At the PBE+D3(BJ) level, a Bi atom occupying a Se lattice site (BiSe) in Re$_{2}$S$_{3}$Se (Pm, no. 6) (site fraction 1/4) shows a substitutional energy of 0.61 eV. At the MACE-MPA-0 (machine-learned potential) level, N substituting for O in RbTlO (P4/nmm) (1 in 8) shows a substitutional energy of 5.12 eV. At the DFT (PBE) level, a Cu atom occupying a Pt lattice site (CuPt) (next to 4 Ge, 4 Pt and 2 Si) in Pt$_{2}$GeSi (Pmc2$_{1}$, no. 26) (site fraction 1/16) (remark: doubtful: it includes the strain energy of another functional's geometry) shows a substitutional energy of 1.25 eV. At the DFT (PBEsol) level, a Zn atom occupying a Hg lattice site (ZnHg) in HgPt$_{3}$ (Pm$\bar{3}$m, no. 221) (site fraction 1/8) shows a substitutional energy of -1.33 eV. According to MACE-MPA-0 (machine-learned potential), a Ti atom occupying a Hf lattice site (TiHf) in TaHfTe$_{4}$ (P$\bar{3}$m1, no. 164) (site fraction 1/4) (remark: doubtful: it includes the strain energy of another functional's geometry) has a substitutional energy of 0.20 eV. According to DFT (PBEsol), a Cl atom occupying a S lattice site (ClS) (next to 3 Cd and 1 Mg) in Cd$_{2}$MgS$_{2}$Se (Cm, no. 8) (biaxially strained by -2.4% in the ordered crystal's own (11$\bar{2}$0) plane, 1 out of 8) has a substitutional energy of 0.72 eV. According to DFT (PBEsol), a Zr atom occupying a La lattice site (ZrLa) in CuLaOSe (P4/nmm, no. 129) (site fraction 1/8) has a substitutional energy of 2.21 eV. According to r2SCAN meta-GGA, Ge substituting for Sb (site 3 of 5) in Ga4AlSb5 (Cm) (1 in 15) (remark: doubtful: it includes the strain energy of another functional's geometry) has a substitutional energy of 0.59 eV. At the PET-OMat-S (machine-learned potential) level, a Ga atom occupying a Sn lattice site (GaSn) (site 1 of 2) in MoWSn$_{2}$S$_{8}$ (Pmm2, no. 25) (site fraction 1/4) (remark: doubtful: it includes the strain energy of another functional's geometry) shows a substitutional energy of -0.47 eV. According to r2SCAN+D3(BJ), P substituting for S (site 1 of 5) in Hf3S5Se (P3m1) (1 in 20) has a substitutional energy of 2.87 eV. At the r2SCAN meta-GGA level, a Ge atom occupying an Al lattice site (GeAl) (site 1 of 2) in Al$_{4}$GaP$_{5}$ (Cm, no. 8) (site fraction 1/12) shows a substitutional energy of 2.44 eV. According to DFT (PBE), Zr substituting for Na in NaGa4 (I4/mmm) (1 in 5) (remark: doubtful: it includes the strain energy of another functional's geometry) has a substitutional energy of 0.64 eV. At the DFT (PBE) level, a Bi atom occupying a Sn lattice site (BiSn) in SnTiS$_{4}$ (Imma, no. 74) (site fraction 1/6) shows a substitutional energy of 0.54 eV. According to r2SCAN meta-GGA, S substituting for C in Si4CGe3 (Amm2) (1 in 4) (remark: doubtful: it includes the strain energy of another functional's geometry) has a substitutional energy of -2.56 eV. According to r2SCAN meta-GGA, a Ga atom occupying a Si lattice site (GaSi) in C40 WSi$_{2}$ (site fraction 1/18) has a substitutional energy of 0.10 eV. According to vdW-DF-cx, a Mo atom occupying a Nb lattice site (MoNb) (site 2 of 2) in Nb$_{2}$YLaO$_{8}$ (C2, no. 5) (site fraction 1/4) (remark: doubtful: it includes the strain energy of another functional's geometry) has a substitutional energy of 3.23 eV.